First-principles data

With PBEsol, Reuss's bound at 300 K, we obtain for Zr2RuSi2 (#12) a bulk modulus in the Reuss approximation at 300 K calculated with the PBEsol functional of 166.7 GPa.
Calculations on AlC2N3 (#40) with rev-vdW-DF2 yield a V/N of 11.6 Å3/atom.